{"formula": "CaAg₂ZnF₈ (010)", "sg": "#12", "case": "slab thickness = 3.4 Å", "xc": "r2SCAN+D3(BJ)", "surface formation energy [J m-2]": 0.45}
{"formula": "Pb₈S₃SeTe₄", "sg": "#166", "xc": "r²SCAN", "a [Å]": 8.880, "c [Å]": 21.72}